formula & space group & method & result & measured \\
\hline
GeSi & #62 & HSE06 & computed direct band gap 0.83 eV; computed band gap with SOC 0.78 eV & Si0.5Ge0.5 (alloy, amorphous): optical gap 1.43 eV (film, hydrogenated a-Si,Ge:H, about 50 at.% Ge, magnetron sputtered, Tauc plot) \\
PbSr3TeSe3 & #221 & r2SCAN+rVV10 & computed direct band gap 1.72 eV & - \\
LiNbW3S8 & P63/mmc & r²SCAN & computed direct band gap 1.78 eV & - \\
B7AsP6 & R3 & HSE06 & computed direct band gap 2.98 eV; computed band gap with SOC 1.92 eV & - \\